First-principles data

Q: What does PBEsol on HSE06 geometries give for the S_{N}-v_{N} associate in wurtzite gallium(III) nitride (charge +1, spin 1/2, about C1 symmetry, nucleus: Ga with 3 N at 1.93 to 1.98 Å, 3.09 Å from the atom with the most spin)?
A: The ⁶⁹Ga quadrupole coupling constant is 33.4 MHz and the Voronoi atomic spin population ρ is 0.150 electrons.

Q: What does PBEsol on HSE06 geometries give for the F_{O}-Li_{Ga} associate in β-gallium(III) oxide (C2/m) (charge 0, spin 1/2, on the Ga site with 4 O at a mean 1.84 Å and the O site with 3 Ga at a mean 1.91 Å, about C1 symmetry, nucleus: Ga with 4 O at 1.82 to 1.86 Å, 3.31 Å from the atom with the most spin)?
A: The ⁶⁹Ga quadrupole coupling constant is 16.3 MHz and the Voronoi atomic spin population ρ is -0.001 electrons.